InGaZnO$_{4}$ quenched into the amorphous state at 270 K ps⁻¹, O atom (bonded to 3 In and 1 Ga; 2.93 Å from the defect) at an O vacancy with one H 4.0 Å away (charge -1; as H on metal; the missing O was bonded to 2 In and 1 Ga; the metals nearest to the vacant site are Zn at 1.7 Å, In at 2.0 Å, In at 2.5 Å, Zn at 3.0 Å and Ga at 3.5 Å)
functional: LAK on r2SCAN geometries
remark: such values missed their lab check; a learned potential made the glass; it may ionize in a larger cell; metals trap two of the electrons, and in HSE06 such forms are almost never as stable as charge +1
¹⁷O NMR quadrupolar coupling parameter C_Q: -1.50 MHz

SiTa$_{2}$ [I4/mcm], freestanding 1.6 nm (110) film, atomic layers: 15, termination: Ta on Si (both surfaces), as-cut outer layer spacing: 0.75 Å
functional: RPBE on rescaled r2SCAN geometries
remark: not checked against measurements
per-atom excess energy E$_{exc}$ vs. bulk (0 K, extra atoms vs. diamond Si): 0.227 eV per atom
surface energy per nominal area at 0 K (excess atoms referenced to diamond-cubic Si): 1.78 J/m^2

BiSbTe$_{3}$ [P2/m], vanadium atom occupying an antimony lattice site, ordered alloy
functional: DD-RSH-CAM
remark: this charge state isn't settled
nearest-neighbour V–Te distance, charge state -1: 2.94 angstrom
vanadium displacement from the lattice site in the -1 charge state: 0.18 angstrom

the gas-phase protolysis MoOF4 + H2O2 → MoO(OOH)F3 + HF
functional: ωB97X-D3(BJ)
length of the newly formed Mo–O bond in the first product: 1.89 angstrom
MBO(Mo–O) for the new bond in the first product: 1.17
Hirshfeld partial charge on the Mo atom of the first product: 1.05 e
d(H–F) of the new bond in the second product: 0.93 angstrom
MBO(H–F) for the new bond in the second product: 0.97

2H-WSe$_{2}$ (P63/mmc) with a substitutional Re_W density of 3.2×10²⁰ cm⁻³ (2% of the W sublattice), bulk layered material, dopants in the neutral charge state, periodically repeated, pristine-host r2SCAN+rVV10 cell, C2v (mm2) point symmetry at the dopant site, without SOC
functional: LAK on r2SCAN+rVV10 geometries
remark: not checked against measurements; another form is close in energy, and other methods may prefer it
proportion of the CBM wavefunction residing on Re: 3.6 %
E$_{c}$(minority spin) − E$_{c}$(majority spin): -0.039 eV

amorphous Ga-Zn oxide (Ga:Zn = 5:1), 102 O atoms, defect-free, quenched sample 6
functional: r2SCAN meta-GGA
remark: not checked against measurements; a learned potential made the glass
initial-state O 1s XPS shift (std. dev. over atoms): 0.44 eV
most negative O 1s core-level binding-energy shift from the average (initial-state approximation): -1.05 eV
maximum initial-state O 1s binding-energy shift relative to the mean over these atoms: 1.24 eV

zinc-blende InP [F-43m], interstitial P, charge 0, Cs symmetry, local vibrational mode: the 2nd highest of 3 found about its light atoms, in a phonon gap
functional: RPBE at r2SCAN's lattice
remark: its lab check passed, but had no case like this
ω$_{harm}$ (64-site cell, 1 k-point): 277 cm⁻¹

(Ga, Ta) co-doped BaTiO$_{3}$ perovskite (1 Ga and 1 Ta on Ti sites per 8 f.u.), most favorable arrangement found, cell and ions relaxed, space group Cm (No. 8), referred to pseudo-cubic axes a ≤ b ≤ c
functional: DFT-LDA
remark: not checked against measurements; the cell is polar, so this may be a frozen ferroelectric's response; includes local shifts around the defects
point-charge polarization with formal ionic charges: 11.6 μC cm⁻²

Pt/Zr(0001) (single adatom)
functional: transition-state theory on PBEsol
remark: the same calculation in r2SCAN+rVV10 missed its lab check on barriers
site-to-site jump frequency per path along the easiest direction at 25 °C: 5.4e+06 s⁻¹
site-to-site jump frequency per path along the easiest direction at 100 °C: 7.4e+07 s⁻¹
site-to-site jump frequency per path along the easiest direction at 250 °C: 1.5e+09 s⁻¹
site-to-site jump frequency per path along the easiest direction at 400 °C: 7.6e+09 s⁻¹

amorphous Si$_{3}$N$_{4}$ with 4.3 NH$_{2}$/nm² and 4.3 NH/nm², band of the antisymmetric N-C stretch of CH3 bonded to N (mixed with the rock of CH3 bonded to N; the lower in wavenumber of 2 such; one mode per cell) at the reacting site after the step N-H* + Hf(NMe2)4 → N-Hf(NMe2)3* + HNMe2, computational cell 1.2 nm² in area
functional: r2SCAN+rVV10
remark: one small patch, and a learned potential made the glass; the product may have lower forms
average bond length for the stretching mode: 1.479 angstrom
interatomic force constant along the bond axis, from the Cartesian Hessian: 17.2 eV/Å²
contribution of the assigned motion to the band: 53 %

amorphous Ga-Zn-O with Ga:Zn = 1:1, Zn atom (bonded to 4 O at 1.87 to 2.28 Å), quenched sample no. 4, free of defects
functional: HSE06 on r2SCAN geometries
remark: such values missed their lab check; a learned potential made the glass
⁶⁷Zn quadrupolar coupling constant C_Q: 37.9 MHz

monoclinic (P21/c) Hf0.5Zr0.5O2 with Ho on 18.8% of the cation sites and compensating vacancies on 4.69% of the O sites, stress-free, one quasi-random Hf13Zr13Ho6O61 cell
functional: r2SCAN+rVV10
ECN of O: 3.3
mean bond length at O sites: 2.144 angstrom